[DFT-PBEsol] orthorhombic MgSiN2 (Pna21), +1% biaxial strain in the (010) plane: volume per atom = 10.8 Å³ per atom